| formula | case | theory | remark | activation barrier from the adsorbed state [eV] | energy of the transition state with respect to the separated reactants [eV] |
|---|---|---|---|---|---|
| H-terminated Si(100)-(2×1), one H per surface dimer atom | reaction Ru(C6H6)(chd) → Ru(C6H6)* + chd (Ru(C6H6)(chd) = (benzene)(1,3-cyclohexadiene)ruthenium), 1.18 nm² cell | HSE06-D3(BJ)//r2SCAN+rVV10 | r2SCAN+rVV10 missed its lab check on barriers; a lower path may exist; from a constrained structure, not a true saddle; the products lie above the transition state | 1.60 | 0.89 |
| methylated amorphous SiO2 (a model of SiOCH), with 2.8 Si-CH3 and 1.4 OH per nm² | reaction O-H* + MoO2Br2 → O-MoO2Br* + HBr, 1.45 nm² cell | HSE06-D3(BJ)//r2SCAN+rVV10 | r2SCAN+rVV10 missed its lab check on barriers; one patch of a glass that a learned potential made; the slab may have a lower form | 0.99 | 0.05 |